Simulation summary

rhombohedral HfSiC2 [R3m] by PET-OMat-S (machine-learned potential) -> VRH shear modulus G 54.23 GPa, E_Hill 146.1 GPa, elastic constant C11 272.0 GPa, elastic constant C12 87.25 GPa, elastic constant C13 94.77 GPa, elastic constant C33 343.0 GPa
monoclinic LaYH2O4 [Pm] by DFT-PBEsol -> average electron effective mass 0.54 m_e
SnGePb6 [P-42m] by DFT-r2SCAN (remark: without LO-TO splitting) -> top zone-centre optical mode 165 cm⁻¹
tetragonal AuCu2 [I4/mmm], uniaxially strained by +0.5% along [110] by DFT-PBEsol -> average transverse strain -0.169 %
scheelite-type NaO4I [I41/a] by DFT (LDA) (remark: doubtful) -> directionally averaged hole effective mass (harmonic mean) 6.450 m_e
cubic K2AgCoF6 [Fm-3m] by SevenNet-0 (machine-learned potential) (remark: without LO-TO splitting) -> top zone-centre optical mode 435 cm⁻¹
Cd2AsBr [P3m1] by MACE-MPA-0 (machine-learned potential) (remark: without LO-TO splitting) -> top zone-centre optical mode 203 cm⁻¹
orthorhombic CaMnSnO4 [Imma], uniaxially strained by +2% along [100] by DFT-PBE (remark: doubtful) -> electronic density of states near the Fermi level (within about 0.4 eV) 0.091 states/eV per atom, spin polarisation of the electronic states near the Fermi level 61.44 %
tetragonal KAgTe [P4/nmm], uniaxially strained by +1% along [100] by DFT-PBEsol (remark: without LO-TO splitting) -> top zone-centre optical mode 133 cm⁻¹
trigonal LaCrTeO6 [P-31m] by MACE-MPA-0 (machine-learned potential) -> volume per atom 14.5 Å³ per atom
monoclinic Ga6AlAs6Sb [Cm] by DFT-PBEsol -> unit-cell parameter a 13.48 Å, b-axis length 4.071 Å, unit-cell parameter c 12.20 Å, crystallographic density Dx 5.067 g/cm³, ⟨dNN⟩ 2.473 Å, lattice parameter β (conventional cell) 95.75 degrees
trigonal Sc2AlN3 [P-3m1], at 3 GPa by DFT (LDA) -> theoretical lowest direct bandgap 1.742 eV
MoSeTe, 2D sheet by DFT-PBEsol -> unit-cell parameter a 3.380 Å, ⟨dNN⟩ 2.586 Å, height difference Δz between the highest and lowest atoms 3.474 Å, shortest bond length from Te to its first coordination sphere 2.697 Å, longest Te–neighbour distance in the first coordination sphere 2.697 Å
Si2COS [Cc], -1.6% uniaxial strain along [010] by DFT-PBEsol -> directionally averaged hole effective mass (harmonic mean) 1.304 m_e, strain energy per atom 1.121 meV atom⁻¹, axial stress under uniaxial loading (tensile positive) -1.298 GPa
β-Si3N4 [P63/m], at 9 GPa by DFT-r2SCAN -> average electron effective mass 0.49 m_e [lab value: Si3N4 (amorphous): electron mass 0.5 m_e (film, approximate value)]
rhombohedral ordered Ge0.1Si0.9 [R3m], ε_biax = -2.25% in the (0001) plane, all other strains zero by GFN1-xTB (tight binding) -> strain energy per atom 15.48 meV atom⁻¹, average of the two in-plane principal stresses (tension taken as positive) -5.280 GPa
WMoS2Te2 [P-6m2] by PBE+D3(BJ) (remark: doubtful) -> VRH shear modulus G 28.18 GPa, E_Hill 72.80 GPa, elastic constant C11 136.6 GPa, elastic constant C12 94.61 GPa, elastic constant C13 13.93 GPa, elastic constant C33 71.86 GPa
tetragonal HgCdSTe [P-4m2] by DFT-PBE -> volume per atom 31.2 Å³ per atom
In3NPAs [P3m1], +0.75% uniaxial strain along [0001] by PBE+D3(BJ) -> volume per atom 23.4 Å³ per atom
VPBr, 2D sheet, in-plane εxx = εyy = +1% by DFT-r2SCAN -> electronic density of states near the Fermi level (within about 0.2 eV) 0.558 states/eV per atom, largest on-site spin moment 0.434 μ_B
Ca2CoAg [P4/mmm] by LAK (remark: doubtful: it includes the strain energy of another functional's geometry) -> ΔEf 0.13 eV per atom
monoclinic CuInW2O8 [C2/c] by DFT-PBEsol -> directionally averaged hole effective mass (harmonic mean) 1.591 m_e
beta-GaSe [P63/mmc], +2.4% biaxial strain in the (0001) plane, other dimensions held by PET-MAD-S 1.6+D3(BJ) (machine-learned potential) -> lowest zone-centre optic mode frequency (negative when imaginary) 17.46 cm⁻¹
monoclinic PtPdTe4 [P21/c], uniaxially strained by +2.4% along [001] by PET-OMAD-S (machine-learned potential) -> strain energy per atom 2.138 meV atom⁻¹, axial stress under uniaxial loading (tensile positive) 1.209 GPa